First-principles data

Calculations on Hf(CN2)2 in P21/c with DD-r²SCANH with spin-orbit coupling yield a bandgap difference (lowest direct − fundamental, DD-r2SCANH) of 0.16 eV.
With DD-r²SCANH with spin-orbit coupling, we obtain for MgCdZn2Te4 in Cm a bandgap difference (lowest direct − fundamental, DD-r2SCANH) of 0.00 eV.
Calculations on Na4Zn3V3O12Cl in P-43n with DD-r²SCANH with spin-orbit coupling yield a bandgap difference (lowest direct − fundamental, DD-r2SCANH) of 0.00 eV.
With DD-r²SCANH with spin-orbit coupling, we obtain for MgTiSb2O8 in Cmm2 a bandgap difference (lowest direct − fundamental, DD-r2SCANH) of 0.03 eV.
With DD-r²SCANH with spin-orbit coupling, we obtain for silver tricyanomethanide (AgC4N3) in Ima2 a bandgap difference (lowest direct − fundamental, DD-r2SCANH) of 0.07 eV.
Calculations on InGaSe3 in R3m with DD-r²SCANH with spin-orbit coupling yield a bandgap difference (lowest direct − fundamental, DD-r2SCANH) of 0.04 eV.
With DD-r²SCANH, we obtain for Al3SiP2ON7 in Pm a bandgap difference (lowest direct − fundamental, DD-r2SCANH) of 0.00 eV.
Calculations on NaCaMgAlS4 in Pc with DD-r²SCANH yield a bandgap difference (lowest direct − fundamental, DD-r2SCANH) of 0.00 eV.
With DD-r²SCANH with spin-orbit coupling, we obtain for thallium(I) orthovanadate (Tl3VO4) in P63 a bandgap difference (lowest direct − fundamental, DD-r2SCANH) of 0.18 eV.
Calculations on OsIrAlSi3 in Aea2 with DD-r²SCANH with spin-orbit coupling yield a bandgap difference (lowest direct − fundamental, DD-r2SCANH) of 0.22 eV.
With DD-r²SCANH with spin-orbit coupling, we obtain for GeSi3C4 in I-42m a bandgap difference (lowest direct − fundamental, DD-r2SCANH) of 0.05 eV.
Calculations on KLaP2Se6 in P21/c with DD-r²SCANH with spin-orbit coupling yield a bandgap difference (lowest direct − fundamental, DD-r2SCANH) of 0.01 eV.
Calculations on Cs2TlAs3P4 in Pnma with DD-r²SCANH with spin-orbit coupling yield a bandgap difference (lowest direct − fundamental, DD-r2SCANH) of 0.18 eV.
Calculations on Ca2Mg(CO3)3 in Cc with DD-r²SCANH yield a bandgap difference (lowest direct − fundamental, DD-r2SCANH) of 0.01 eV.
With DD-r²SCANH with spin-orbit coupling, we obtain for CaYB3O7 in Cmm2 a bandgap difference (lowest direct − fundamental, DD-r2SCANH) of 0.05 eV.